First-principles data

neutral S atom interacting with a second neutral S atom in vacuum, lowest electronic state found; scalar-relativistic r²SCAN; excitation energy from the lowest to the next electron configuration found at 0.15 Å 0.25 eV; excitation energy from the lowest to the next electron configuration found at 0.4 Å 0.70 eV; excitation energy from the lowest to the next electron configuration found at 0.5 Å 0.98 eV; excitation energy from the lowest to the next electron configuration found at 0.6 Å 0.84 eV; excitation energy from the lowest to the next electron configuration found at 0.7 Å 0.71 eV; excitation energy from the lowest to the next electron configuration found at 0.8 Å 0.08 eV
anatase TiO2 in I41/amd, Zr migration by the interstitial mechanism, path: the lowest for long-range travel, charge +4; DFT (PBEsol) (remark: not checked against measurements); lowest eigenvalue of the saddle-point elastic dipole tensor relative to the orientation-averaged ground state (positive for lattice expansion) -14.2 eV; ΔP$_{2}$ (ΔP$_{1}$ ≤ ΔP$_{2}$ ≤ ΔP$_{3}$), principal values of the saddle-point elastic dipole minus the orientation-averaged ground-state dipole, positive = expansive -2.5 eV; maximum eigenvalue of the elastic dipole difference P$_{saddle}$ − ⟨P$_{gs}$⟩, with ⟨ ⟩ the average over orientations (positive = expansive) 6.0 eV
4H-SiC, native carbon interstitial, net spin 1 μB at charge -1 and 0 μB at charge -2; DD-r²SCAN; (−/2−) charge transition level above the VBM 2.92 eV; (−/2−) charge transition level below the CBM 0.58 eV
amorphous Ga-Zn oxide (Ga:Zn = 1:2), Zn atom (neighbours O at 1.93, 2.00 and 2.01 Å; H at 1.65 Å; nearest metal Zn at 2.66 Å; 1.65 Å from the defect) at an O vacancy holding one H (charge -1; as H on metal; the missing O was bonded to 2 Ga and 1 Zn; nearest metals Ga at 1.6 Å, Ga at 1.7 Å, Zn at 2.1 Å, Zn at 2.6 Å and Zn at 3.5 Å); r²SCAN ΔSCF (remark: not checked against measurements; a learned potential made the glass; metals trap two of the electrons, and in HSE06 such forms are almost never as stable as charge +1; without the cell's charged background, about 0.2 eV higher per unit of positive charge); Zn 2p core-level shift (CLS) from the mean Zn binding energy in the pristine film -0.26 eV
HfZrO$_{4}$ in Pc, yttrium-for-hafnium substitution next to hydrogen in an interstitial position, polar orthorhombic phase, Hf and Zr in alternate (001) planes, charge -2, C1 symmetry; PBEsol at r²SCAN's lattice; H–Zr bond length at the defect 2.004 Å
a 6-atom Al cluster on Rh(111), unreacted with the surface; DFT (PBEsol) (remark: the same calculation in r2SCAN+rVV10 missed its lab check; a larger cell may hold a lower, longer shape); energy of the heaped or upright form less the flat-lying form 2.54 eV
surface reaction CH$_{2}$CH$_{2}$I_ads → CH$_{2}$CHI_ads + H_ads on single-crystal Ni(111); harmonic transition-state theory on rev-vdW-DF2 (remark: this method missed its lab check on barriers; the path may rise further; only an estimate, as no saddle converged; a reactant or product has no intact minimum; further bonds break past the saddle); 200 °C forward rate constant, log10(k/s⁻¹) 11.8; 300 °C forward rate constant, log10(k/s⁻¹) 11.9; 400 °C forward rate constant, log10(k/s⁻¹) 12.0
wurtzite GaN in P63mc, Cl on N's site, charge +2, no free-carrier scattering, 1e20 defects/cm³; PBEsol (partly with r²SCAN force constants) + T-matrix and Boltzmann transport (remark: the same calculation in r2SCAN missed its lab check on dopants that give free carriers; the defect's scattering is probably a little low); κ$_{L}$ (⊥ c, 300 K) 116 W/mK; lattice thermal conductivity along the c axis at 300 K 112 W/mK
underdense amorphous InGaZnO$_{4}$ of density 4.75 g/cm³, Zn atom (bonded to 4 O; 3.39 Å from the defect) at an O vacancy holding one H (charge +1; as H on metal; the missing O was bonded to 3 In; nearest metals In at 1.9 Å, In at 2.1 Å, In at 2.1 Å, Zn at 3.2 Å and Zn at 3.4 Å); LAK on r²SCAN geometries (remark: such values missed their lab check; a learned potential made the glass); ⁶⁷Zn quadrupolar coupling constant C_Q -5.8 MHz
β-Ga$_{2}$O$_{3}$ in C2/m, magnesium-for-gallium substitution next to hydrogen in an interstitial position, charge +1, spin 1/2, on the Ga site with 6 O at a mean 2.00 Å, about C1 symmetry, nucleus: Mg with 6 O at 1.97 to 2.18 Å, part of the defect, 2.13 Å from the atom with the most spin; PBEsol on HSE06 geometries (remark: the isotropic part lacks core polarization); isotropic part of the ²⁵Mg hyperfine tensor 1.93 MHz; anisotropic ²⁵Mg hyperfine coupling constant b (A∥ = a + 2b) -0.16 MHz
isolated neutral B–Te diatomic system, lowest electronic state found; scalar-relativistic r²SCAN; HOMO eigenvalue at an interatomic distance of 1 Å -3.00 eV; HOMO eigenvalue at an interatomic distance of 1.1 Å -3.88 eV; HOMO eigenvalue at an interatomic distance of 1.2 Å -4.71 eV; HOMO eigenvalue at an interatomic distance of 1.3 Å -5.36 eV; HOMO eigenvalue at an interatomic distance of 1.4 Å -5.83 eV; HOMO eigenvalue at an interatomic distance of 1.5 Å -6.19 eV
CH$_{3}$NCH$_{2}$CH* → CH$_{3}$N* + CH$_{2}$CH* on Ni/Si-terminated NiSi(111); RPBE//rev-vdW-DF2; transition-state energy relative to the adsorbed reactant 1.44 eV
Pt$_{3}$Tl$_{2}$ in P6$_{3}$/mmc, r2SCAN structure; r²SCAN + SOC + Boltzmann transport with a constant relaxation time (remark: the same calculation in r2SCAN missed its lab check on Hall coefficients for a constant mean free path; the mean Hall coefficient's sign depends on the scattering that is assumed); low-field Hall coefficient R$_{0}$ for H ∥ a at T = 295 K -56.2 ×10⁻¹⁰ m³/C; ordinary weak-field Hall coefficient at 295 K with the field along the c axis (negative for electron-like carriers) 28.3 ×10⁻¹⁰ m³/C; directional mean of the ordinary Hall coefficient for ω$_{cτ}$ ≪ 1 at 295 K (R$_{H}$ < 0 for electrons) -28.0 ×10⁻¹⁰ m³/C
gaseous TaCl4(OMe)⁻, doublet, anion of: tetrachloro(methoxo)tantalum; ωB97X-D3(BJ); maximum Hirshfeld atomic spin population for Cl 0.06; Hirshfeld spin population on the methoxo ligand 0.00
(2×1)-reconstructed Si(100) carrying one H on every dimer atom, etch step (*Si)2(*SiH)Si(OH) + H2O(g) → (*Si)2Si(OH)2 + *SiH2 (H2O breaking the Si-Si dimer bond), 1.18 nm² cell; transition-state theory on HSE06-D3(BJ)//r²SCAN+rVV10 (remark: r2SCAN+rVV10 missed its lab check on barriers); log10 of the gas-surface reaction rate per open site in s⁻¹ at 1 Torr and 25 °C, gas phase as the initial state -13.7; log10 of the gas-surface reaction rate per open site in s⁻¹ at 1 Torr and 250 °C, gas phase as the initial state -6.8; log10 of the gas-surface reaction rate per open site in s⁻¹ at 1 Torr and 600 °C, gas phase as the initial state -3.1; log10 k (k in s⁻¹) at 25 °C, starting from the adsorbed state -10.0; log10 k (k in s⁻¹) at 250 °C, starting from the adsorbed state -0.6; log10 k (k in s⁻¹) at 600 °C, starting from the adsorbed state 4.4
beta-Si3N4 in P63/m, Fe on Si's site, charge +1, spin 5/2, about Cs symmetry, nucleus: Si with 4 N at 1.71 to 1.76 Å, 3.23 Å from the atom with the most spin; PBEsol on HSE06 geometries (remark: a state with opposed spins is lower; not HSE06's ground state; not a gapped ground state in this method; the isotropic part lacks core polarization); isotropic hyperfine constant a(²⁹Si) 1.24 MHz; axial component b of the ²⁹Si hyperfine tensor (A∥ = a + 2b) -0.37 MHz
single Re atom on freestanding 1H-WS$_{2}$ monolayer with an S divacancy formed by removing the top and bottom S atoms of one column, where it lands; r²SCAN+rVV10 (remark: this method missed its lab check); normal distance to the central plane of the 2D layer 1.95 Å
Ir in Fm$\bar{3}$m, In_Ir at the (111) intrinsic stacking fault; PBEsol on r²SCAN geometries (remark: not checked against measurements); segregation energy at the site closest to the fault plane (negative = bound) -0.295 eV
monoclinic HfO2(010) between Pt(111) electrodes, mean line of the regular Hf atoms 3 to 5.5 Å from the metal in the monoclinic HfO2(010) in a stack; PBEsol on r²SCAN geometries (remark: one small model of the interface; the frozen core made Hf's shifts 21% too large in test molecules); std. dev. over atoms of the initial-state Hf 4f BE shift 0.28 eV
BH* → B* + H* on Ru(10$\bar{1}$1); r²SCAN+rVV10//rev-vdW-DF2 (remark: the same calculation in rev-vdW-DF2 missed its lab check); transition-state energy relative to the adsorbed reactant 0.00 eV
interstitial O near the interface of amorphous SiO2 on amorphous InGaZnO4, 1.6 Å into the amorphous SiO2 from interface 2, bonded to 2 O at charge +2, bonded to 2 Si at charge -2; DFT (r2SCAN) (remark: one site in one model; the defect moves or rebonds away from this site; not converged with the cell's size; the same calculation in HSE06 missed its lab check); effective U for charge state -1 -0.28 eV
BCl3 adsorbed on amorphous Al2O3 with 7.2 F per nm², coverage 0.90 per nm², intact; HSE06-D3//r²SCAN+rVV10 (remark: not checked against measurements; partly dissociated, with a bond stretched by over 18%; one small patch, and a learned potential made the glass; the surface is metastable, as it has a lower form; at best metastable, as a reacted form is lower in r2SCAN+rVV10; a bond of the surface opens); adsorption energy (negative if bound) -1.52 eV
A-type La$_{2}$O$_{3}$, copper-for-lanthanum substitution, in its lowest form at each charge; hybrid DFT (HSE06) (remark: not checked against measurements); lowest eigenvalue of the elastic dipole tensor in charge state 0 (positive for lattice expansion) -7.1 eV; median of the three elastic dipole tensor eigenvalues for the defect with charge 0 (positive when the crystal tends to expand) -1.2 eV; largest principal value of the elastic dipole tensor in charge state 0 (positive for lattice expansion) 3.2 eV
an O vacancy in amorphous In-Ga-Zn oxide (In:Ga:Zn = 1:3:6), 154-atom sample no. 6; HSE06 (relaxed in HSE06) + transition-state theory with r²SCAN prefactors (remark: a learned potential made the glass; not checked against measurements; corrected for the glass's own relaxation); E$_{a}$(D) of the defect (q = +2, 100–400 °C) 1.29 eV; log10 of the frequency factor D$_{0}$ for diffusion in cm²/s, charge +2, 100–400 °C -3.5